Computed values

Compound  Space group  System  Theory  Remark  Result
the gas-phase dissociation BF2(OH)⁺ → BF2 + OH⁺  -  -  ωB97M-V//ωB97X-D3(BJ)  not checked against measurements  fragmentation energy at 0 K 6.59 eV
lone Bi atom on free-standing graphene with a six-atom hole made by deleting a single ring  -  -  r2SCAN+rVV10  this method missed its lab check  depth of the deepest binding site below the free-atom energy (positive if bound) 5.35 eV; ΔE at the most stable site vs. bulk Bi -2.80 eV; energy of the most strongly bound site measured from the adatom state on the pristine sheet -5.17 eV
amorphous In-Ga-Zn oxide (In:Ga:Zn = 1:3:6)  -  In atom (bonded to 5 O; 2.89 Å from the defect) at interstitial H (charge +1; as a hydroxyl; nearest metals Ga at 2.4 Å, Zn at 2.4 Å, Ga at 2.6 Å, In at 2.9 Å and Ga at 3.1 Å)  r2SCAN  such values missed their lab check, which had only other elements; a learned potential made the glass  C_Q (e²qQ/h) of ¹¹⁵In 173 MHz; asymmetry parameter η of the electric field gradient tensor 0.83
gaseous AsFCl2⁺  -  doublet, cation of: dichlorofluoroarsine  ωB97X-D3(BJ)  -  harmonic vibrational frequency of mode 1 of 6 (ascending order) 151 cm^-1; harmonic vibrational frequency of mode 2 of 6 (ascending order) 215 cm^-1; harmonic vibrational frequency of mode 3 of 6 (ascending order) 222 cm^-1; harmonic vibrational frequency of mode 4 of 6 (ascending order) 462 cm^-1; harmonic vibrational frequency of mode 5 of 6 (ascending order) 506 cm^-1; harmonic vibrational frequency of mode 6 of 6 (ascending order) 793 cm^-1
I-atom loss on electron ionization of gaseous CCl₂I (products: CCl₂⁺ + I + 2 e⁻)  -  -  PBE0-D3(BJ)//ωB97X-D3(BJ)  not checked against measurements  0 K thermochemical threshold energy 10.84 eV
a-In–Ga–Zn–O with cation ratio In:Ga:Zn = 2:1:1  -  Zn atom (bonded to 4 O; 2.84 Å from the defect) at interstitial H (charge -1; as a hydroxyl; nearest metals In at 2.5 Å, In at 2.7 Å, Zn at 2.8 Å, Zn at 2.8 Å and In at 2.9 Å)  r2SCAN  such values missed their lab check; a learned potential made the glass; the structure isn't a minimum in HSE06; metals trap two of the electrons, and in HSE06 such forms are almost never as stable as charge +1; includes a lasting rearrangement of the glass  nuclear quadrupole coupling constant C_Q of ⁶⁷Zn 31.4 MHz; asymmetry parameter η of the electric field gradient tensor 0.73
germanium dangling bond back-bonded to three germanium atoms near the interface of GeO₂ with Ge(001)  -  0.9 Å into the Ge from interface 1, total charge 0, reaction: Ge• + HF → Ge-F + H  HISS  one path at one site in one model; not checked against measurements  ΔE_rxn 1.72 eV
tungsten carbide  P6̄m2  freestanding (0001) thin film (t = 1.85 nm), atomic layers: 13, termination: W on both faces  r2SCAN  -  relaxed d_1,2 (top layer = 1) 1.356 Å; relaxed d_2,3 (top layer = 1) 1.446 Å; relaxed d_3,4 (top layer = 1) 1.410 Å
anatase TiO2  I41/amd  vacancy of Ti, charge -1, spin 1/2, about Cs symmetry, nucleus: Ti with 6 O at 1.85 to 2.04 Å, 2.04 Å from the atom with the most spin  HSE06  this charge is never the stable one; the state is in doubt  principal titanium-47 hyperfine parameter closest to zero 2.41 MHz; ⁴⁷Ti principal hyperfine coupling constant (intermediate in magnitude) 2.50 MHz; ⁴⁷Ti hyperfine matrix eigenvalue with the largest absolute value 3.76 MHz; core-polarization contribution to the ⁴⁷Ti isotropic hyperfine coupling -1.00 MHz
pristine Ru(0001)  -  reaction [C6H17N2Si]* + HfCp(OMe)3 → OMe* + [C6H17N2Si]Hf(C5H5)(OMe)2* (HfCp(OMe)3 = (cyclopentadienyl)trimethoxohafnium) at a full inhibitor layer of bis(dimethylamino)dimethylsilane (bound by SiMe2(NMe2)2 → SiC6H17N2* + ½ H2; 1.9 per nm²), surface cell area 1.57 nm², p = 10 Pa  transition-state theory on optB88-vdW//r2SCAN+rVV10  not checked against measurements; from a constrained structure, not a true saddle; the final products' energy is unknown; with estimated vibrations  log₁₀ of the net reaction rate per surface site (s⁻¹) at 150 °C, side reactions ignored -28.0; log₁₀ of the net reaction rate per surface site (s⁻¹) at 250 °C, side reactions ignored -23.9; log₁₀ of the net reaction rate per surface site (s⁻¹) at 350 °C, side reactions ignored -21.0
gaseous GaCl2(NC4H8)  -  name: dichloro(pyrrolidino)gallium  ωB97M-V without VV10//ωB97X-D3(BJ)  -  dipole moment 2.92 D
the gas-phase dissociative ionization e⁻ + SiF(NH2)2 → Si(NH2)2⁺ + F + 2 e⁻  -  -  PBE0-D3(BJ)//ωB97X-D3(BJ)  not checked against measurements  0 K thermochemical threshold energy 12.64 eV
H₂PO₄⁻-mediated Si–N bond breaking in the Si(NH₂)₂F-NHSiH₃ cluster model of silicon nitride in water  -  microsolvated by 3 extra waters, 1 mol/L etchant, associative route  r2SCAN-D4/SMD//B3LYP-D4  this method missed its lab check; probably overstates the barrier, as another protonated group would leave first; rough, as its top isn't a saddle; ωB97M-V's Si-N barriers are far below those from measured etch rates  ΔG‡ at 25 °C (maximum rise in G from the reactants or any prior minimum) 49.0 kJ mol⁻¹; log10 of the Eyring rate constant per bond (s⁻¹) at 25 °C and 1 M etchant 4.2
MoBr₄(ads) → MoBr₃(ads) + Br(ads) on Mo(110) at a Br precoverage of 5.3 nm⁻²  -  cell cross-section 1.12 nm^2  RPBE//rev-vdW-DF2  the barrier may be too high, as the path starts above the reactants' lowest state; no saddle, and the path may rise further  energy of the highest point on the proposed path relative to the gas-phase reactant -0.17 eV
wurtzite GaN  P63mc  B on Ga's site next to a vacancy of Ga, charge -3, C1 symmetry, local vibrational mode: the 3rd highest of 6 found about its light atoms, in a phonon gap  r2SCAN  its lab check passed, but had no case like this; the defect has a further local mode, which wasn't calculated; further local modes may be missing  harmonic frequency ω 486 cm^-1; harmonic LVM frequency for ¹⁰B instead of ¹¹B at the defect B site 496 cm^-1
fourth transition state in the aqueous cleavage of the Si-O bond of Si(OSiH3)F2-OSiH3 (a cluster model of SiO2) by HF  -  6 further explicit waters, etchant at 1 mol/L, associative path; at this point: Si-O breaks  B3LYP-D4/C-PCM  -  d(Si–O) for the bond to the leaving group 2.926 Å; modulus of the imaginary frequency ω_i 59 cm^-1
(011) twin plane in monoclinic HfO₂  -  -  r2SCAN  may depend on the cell's size  largest interstitial void radius, measured to the nearest nucleus 2.13 Å
H-terminated Si(100)-(2×1) (one H per dimer atom)  -  etch step (*Si)2(*SiH)SiF + HF(g) → (*Si)(*SiH)SiF2 + *SiH (HF breaking the Si-Si back bond; biaxially strained by +2%), supercell cross-section 1.23 nm²  r2SCAN+rVV10  its k-points omit Γ, so the gap may be too wide  E_HOMO (slab, before reaction, vs. vacuum) -5.61 eV; vacuum-referenced lowest unoccupied eigenvalue of the slab prior to the step -4.00 eV
near-interface N dangling bond with three Ga back bonds for SiO₂ on polar-oriented GaN  -  0.9 Å into the GaN from interface 2, the N face, (000-1), of GaN against SiO2, total charge +1, reaction: N-H + H on an anion → bare N + H2  HISS  one path at one site in one model; the reactants have a lower arrangement; not checked against measurements  relative IS energy (reference: neutral dangling bond alone + H₂ gas + hole at E_v of GaN) -5.57 eV
V_O defect in the interface region of Al₂O₃ on Al₀.₂₅Ga₀.₇₅N(0001)  -  Al₂O₃/Al₀.₂₅Ga₀.₇₅N interface #2 (N-polar, (0001̄)), 1.1 Å on the amorphous Al₂O₃ side  r2SCAN  one site in one model; a nearby site is lower; a lower state of another sort isn't counted; the defect moves or rebonds away from this site; a lower structure may be missing; the same calculation in HSE06 missed its lab check  E_t − E_v (+2/0), Al₀.₂₅Ga₀.₇₅N 1.08 eV
cobalt aluminide  Pm3̄m  freestanding (110) thin film (t = 4.99 nm), 25-atomic-layer-thick film  PBEsol  not checked against measurements  excess energy with respect to bulk at 0 K 0.067 eV/atom; excess energy per unit nominal surface area at 0 K 2.40 J m⁻²
a-SiO₂ (4.1 OH/nm²)  -  C atom (in a molecule with no bond to the surface; bonded to 2 H and 2 C) of intact adsorbed (2,4-dimethylpentadienyl)(ethylcyclopentadienyl)ruthenium, 0.69 nm⁻² coverage  HSE06 ΔSCF on r2SCAN+rVV10 geometries  not checked against measurements; one small patch, and a learned potential made the glass; the surface is metastable, as it has a lower form  core-level C 1s binding-energy shift (relative to C bonded to 2 H and 2 C in gaseous Ru(EtCp)(dmpd)) -0.33 eV
H-atom loss on electron ionization of gaseous H₃PO₃ (products: PO(OH)₂⁺ + H + 2 e⁻)  -  parent molecule: phosphonic acid  B2GP-PLYP-D3(BJ)//ωB97X-D3(BJ)  not checked against measurements  0 K thermochemical threshold energy 11.92 eV
bare Co(0001) surface  -  surface Co atom (bonded to 2 H and 9 Co; 0.1 Å above the adsorbate-free surface's top heavy atom) beside reacted CoCp2 (split into C10H8Co (on Co) and 2 × H (on Co)), 1.19 nm⁻² coverage  PBEsol ΔSCF on r2SCAN+rVV10 geometries  its lab check passed, but had no case like this; other products may be lower; about the mean of a spin-split line  cobalt 2p3/2 core-electron binding energy shift (ΔCEBE) from the same level in the substrate -0.14 eV
Br_Si in CoSi₂(111) (Si termination, depth 1.5 Å)  -  -  r2SCAN+rVV10 on rescaled rev-vdW-DF2 geometries  the same calculation in rev-vdW-DF2 missed its lab check on pure metals; the thin clean slab is slightly more stable with its upper planes slid; metastable, as the impurity lies over 1 eV lower away from the site  energy to replace one silicon atom with bromine, referred to gaseous HBr less half a molecule of H₂ and to solid silicon 3.58 eV; segregation energy relative to the equivalent site 6.1 Å below the surface (negative if this site is favored) -0.12 eV
Si0.5Ge0.5(100)-(2×1), with one H on each dimer atom  -  reaction Si-H* + AsH3 → Si-AsH2* + H2, 1.22 nm² cell, gas at 10 Pa  transition-state theory on r2SCAN+rVV10  this method missed its lab check on sticking probabilities; one random arrangement of the alloy; with estimated vibrations  base-10 logarithm of the Arrhenius A factor for reaction from the adsorbed precursor state in s⁻¹ at 250 °C 11.9; common logarithm of the forward reaction rate coefficient (per second, from the adsorbed state) at 250 °C -6.9
amorphous ternary oxide containing indium and gallium in a mole ratio of 1 to 1  -  O atom (neighbours Ga at 1.89 Å (which has 4 O), Ga at 1.91 Å (4 O), In at 2.40 Å (5 O)), defect-free, quenched sample 1, rearranged to a lower-energy structure, broadened by 1 eV, energy axis aligned to the experimental ZnO peak  LAK with a full core hole on r2SCAN geometries  not checked against measurements; a learned potential made the glass  oxygen K-edge photoabsorption cross section at peak 1 of 3 1.01 Mb; O K-edge XAS peak cross-section (peak 2 of 3) 0.75 Mb; σ_abs at the 3rd of 3 O K-edge peaks 0.81 Mb
gas-phase dissociative ionization e⁻ + CuCl(py) → CuCl + pyridine⁺ + 2 e⁻  -  py: pyridine  B2GP-PLYP-D3(BJ)//ωB97X-D3(BJ)  not checked against measurements  0 K thermochemical threshold energy 11.19 eV
second intermediate in the aqueous cleavage of the Si-N bond of Si(OH)3-NHCH3 (a cluster model of SiCN) by water (helped by H3PO4)  -  3 further explicit waters, etchant at 1 mol/L, associative path; at this point: adduct  ωB97M-V/SMD//B3LYP-D4  -  Si-N Wiberg bond order (bond to the leaving group) 0.42; intrinsic atomic orbital (IAO) charge on the Si center 1.85 e; net atomic charge of the leaving N from IAO population analysis -0.61 e
a-In–Ga–Zn–O with cation ratio In:Ga:Zn = 10:1:1  -  In atom (bonded to 5 O; to 6 O without the defect; 2.55 Å from the defect) at interstitial H (charge -1; as a hydroxyl; nearest metals In at 2.6 Å, In at 2.6 Å, In at 2.8 Å, In at 2.9 Å and In at 3.0 Å)  r2SCAN  not checked against measurements; a learned potential made the glass; it may ionize in a larger cell; metals trap two of the electrons, and in HSE06 such forms are almost never as stable as charge +1; includes a lasting rearrangement of the glass; without the cell's charged background, about 0.2 eV higher per unit of positive charge; with the core hole its sign may differ  ΔE_B(In 1s, initial state) with respect to the pristine-film In average 0.25 eV; initial-state ΔBE(In 1s) vs. the same atom without the defect -0.02 eV
4H-SiC  P63mc  N on C's site next to P on C's site, 4H polytype, charge +1, spin 1/2, on the hexagonal site of C and the hexagonal site of C, about C1 symmetry, nucleus: C with 4 Si at 1.85 to 1.89 Å, 1.85 Å from the atom with the most spin  HSE06  sensitive to the k-mesh  ¹³C hyperfine tensor eigenvalue with the smallest absolute value 53.7 MHz; A(¹³C) principal value (second largest in magnitude) 54.4 MHz; largest-magnitude principal value of the ¹³C hyperfine tensor 60.5 MHz; core polarisation term of the ¹³C isotropic HFCC -0.25 MHz
monoclinic ZrO₂, space group P21/c, doped with lanthanum (6.25% of cation sites) and containing 1.56% compensating oxygen vacancies  -  on a (111) polar-phase template at +2% epitaxial strain, in its own energetically favored orientation, one Zr₃₀La₂O₆₃ quasirandom configuration  r2SCAN+rVV10  -  volume per cation site 34.60 Å^3; mean biaxial stress (tension positive) -1.4 GPa